Simulation summary

When Hf3ZrGaSi (C2) is calculated with r²SCAN, the average distance from Zr to its 15 nearest neighbors is 3.210 Å and the average distance from Hf to its 15 nearest neighbors is 3.209 Å.
We ran r²SCAN on Zr2Fe2Cu (C2/c) and found that its average distance from Zr to its 15 nearest neighbors is 2.977 Å.
When HfZr3Ni6 (Cm) is calculated with r²SCAN, the average distance from Zr to its 15 nearest neighbors is 2.972 Å and the average distance from Hf to its 15 nearest neighbors is 2.960 Å.